Computed values

crystal, space group, theory, remark, heat of formation [eV per atom]
Cu4ZnCdGe2S4Te4, P1, PBEsol+D3(BJ), -, -0.26
NbPd2, Immm, HSE, doubtful: it includes the strain energy of another functional's geometry, -0.54
CoPtNiCuAl4, I4mm, GGA-PBEsol, -, -0.60
La3IrAu, Cmcm, vdW-DF-cx, doubtful: it includes the strain energy of another functional's geometry, -0.59
Ba2ScBiO2Te3, Cm, TPSS, doubtful: it includes the strain energy of another functional's geometry, -1.85
Sc4O, Cmce, HSE, doubtful: it includes the strain energy of another functional's geometry, -1.18
In3Ga2AlN3As3, Cm, PET-OMAD-S (machine-learned potential), -, -0.14
Pb2Sn2S2TeSe, C2/m, PET-OMat-S (machine-learned potential), -, -0.44
NaPoSe2, I4_1/amd, HSE, doubtful: it includes the strain energy of another functional's geometry, -0.54
Hf3Ru4Al, Pmmm, OFR2, -, -0.79
NaCl-type GdP, -, r²SCAN, -, -1.78
Ti4C3Bi, R-3m, DFT-LDA, doubtful: it includes the strain energy of another functional's geometry, -0.74